First-principles data

Q: What does r2SCAN give for P at the O position (P(O)) (site 2 of 3) in NaLi2AsO4 [Pmn2_1] (substituted fraction x = 1/16)?
A: The substitution energy E_sub is 5.56 eV.

Task: estimate the r2SCAN result for the (010) surface of ScZnSn [Pnma] (6.4-Å-thick slab).
Answer: work function 4.14 eV